Simulation summary

optB86b-vdW predicts that the (100) surface of TaMo2 in Fmmm (9.5 Å film) has a density of states within about 0.2 eV of the Fermi level of 1.031 states/eV per atom.
r2SCAN gives a TiMo2(001) slab in Fmmm (13.1 Å film) a density of states within about 0.2 eV of the Fermi level of 0.969 states/eV per atom.
optB88-vdW predicts that a pyrite-type PdAs2(001) slab (12.0 Å film) has a density of states within about 0.2 eV of the Fermi level of 0.315 states/eV per atom.
PBEsol gives the (110) surface of RuNiSi2 in P4/mmm (8.2 Å film) a density of states within about 0.2 eV of the Fermi level of 0.570 states/eV per atom.
WC predicts that a Fe2Pt3Ni(001) slab in P2/m (13.2 Å film) has a density of states within about 0.2 eV of the Fermi level of 1.044 states/eV per atom, a spin polarisation near the Fermi level of -57.87 % and a largest spin moment on one atom of 3.142 μB.
r2SCAN predicts that the (110) facet of tetrataenite (NiFe) (7.0 Å film) has a density of states within about 0.2 eV of the Fermi level of 0.908 states/eV per atom, a spin polarisation near the Fermi level of -69.94 % and a largest spin moment on one atom of 3.113 μB.
PBEsol gives a (0001) film of Cu (about 8 Å thick) a density of states within about 0.2 eV of the Fermi level of 0.359 states/eV per atom.
PBEsol gives a (010) film of BeNi3Al2 (about 12 Å thick ({110} on the underlying cubic axes)) a density of states within about 0.2 eV of the Fermi level of 0.497 states/eV per atom.
r2SCAN gives NbCo3 in P63/mmc a density of states within about 0.2 eV of the Fermi level of 0.867 states/eV per atom.
r2SCAN predicts that Zr2Ti2CrN5 in Immm has a density of states within about 0.2 eV of the Fermi level of 0.339 states/eV per atom, a spin polarisation near the Fermi level of 4.15 % and a largest spin moment on one atom of 2.869 μB.
PBEsol predicts that a TiWC(11-20) slab in P3m1 (7.5 Å film) has a density of states within about 0.2 eV of the Fermi level of 0.812 states/eV per atom.
r2SCAN gives a hexagonal MgB2(11-20) slab (6.2 Å film) a density of states within about 0.2 eV of the Fermi level of 0.295 states/eV per atom.
revPBE predicts that a tetragonal rutile VO2(001) slab (7.0 Å film) has a density of states within about 0.2 eV of the Fermi level of 0.425 states/eV per atom, a spin polarisation near the Fermi level of 97.70 % and a largest spin moment on one atom of 0.971 μB.
PBEsol predicts that a TaP(11-20) slab in P-6m2 (10.0 Å film) has a density of states within about 0.2 eV of the Fermi level of 0.481 states/eV per atom.
PBE gives an ordered PdGe0.5Si0.5(100) slab in Pmn2_1 (5.2 Å film) a density of states within about 0.2 eV of the Fermi level of 0.401 states/eV per atom.
LDA gives a TiMo4(110) slab in I4/m (5.0 Å film) a density of states within about 0.2 eV of the Fermi level of 0.971 states/eV per atom.
r2SCAN predicts that a TaWN2(100) slab in Imm2 (4.4 Å film) has a density of states within about 0.2 eV of the Fermi level of 0.809 states/eV per atom.
PBEsol predicts that froodite (Bi2Pd) (remark: doubtful) has a density of states within about 0.2 eV of the Fermi level of 0.367 states/eV per atom.
LDA gives a beta′-TiNi2Al(110) slab (4.2 Å film) a density of states within about 0.2 eV of the Fermi level of 1.184 states/eV per atom.
PBEsol predicts that a CoCu(11-20) slab in R-3m (4.9 Å film) has a density of states within about 0.2 eV of the Fermi level of 0.998 states/eV per atom, a spin polarisation near the Fermi level of -60.81 % and a largest spin moment on one atom of 1.823 μB.
PBEsol predicts that TaNbC in P3m1 has a density of states within about 0.2 eV of the Fermi level of 0.308 states/eV per atom, a mean Fermi velocity of 3.436 10⁵ m/s, a shear modulus (Hill average) of 125.3 GPa, a Young's modulus (Hill average) of 322.8 GPa, an elastic constant C11 of 465.2 GPa and an elastic constant C12 of 158.5 GPa.
WC predicts that a TiTaSi2(100) slab in Immm (8.9 Å film) (remark: doubtful) has a density of states within about 0.2 eV of the Fermi level of 0.716 states/eV per atom.
PBEsol predicts that AuCuIn4 in I422 has a density of states within about 0.2 eV of the Fermi level of 0.370 states/eV per atom.
PBEsol gives a CaPtGa(010) slab in Pnma (8.8 Å film) a density of states within about 0.2 eV of the Fermi level of 0.558 states/eV per atom.
PBE gives an InSn(010) slab in C2/m (9.9 Å film) (remark: doubtful: the k-mesh, or the interpolation on it, may be too coarse) a density of states within about 0.2 eV of the Fermi level of 0.450 states/eV per atom.
r2SCAN predicts that CuScAsCl in R3m has a density of states within about 0.2 eV of the Fermi level of 0.464 states/eV per atom, a mean Fermi velocity of 3.862 10⁵ m/s, a spin polarisation near the Fermi level of 39.63 % and a largest spin moment on one atom of 0.231 μB.
PBE+D3(BJ) predicts that CeTe3 in Cmcm (remark: doubtful) has a density of states within about 0.2 eV of the Fermi level of 1.614 states/eV per atom and a spin polarisation near the Fermi level of 81.85 %.
LDA gives an AgAl4(100) slab in C2/m (8.2 Å film) a density of states within about 0.2 eV of the Fermi level of 0.316 states/eV per atom.
LDA predicts that an ordered Ta0.5Nb0.5N(11-20) slab in P-6m2 (4.4 Å film) has a density of states within about 0.2 eV of the Fermi level of 0.834 states/eV per atom.
PBE gives a (11-20) film of NbN (about 9 Å thick, with Ta for the outermost Nb) a density of states within about 0.2 eV of the Fermi level of 0.570 states/eV per atom.
LDA gives the (110) surface of RhAl3 in P4/mmm (6.1 Å film) a density of states within about 0.2 eV of the Fermi level of 0.650 states/eV per atom.
PBE gives the (010) surface of PtNiGeSi in Pmc21 (17.7 Å film) a density of states within about 0.2 eV of the Fermi level of 0.409 states/eV per atom.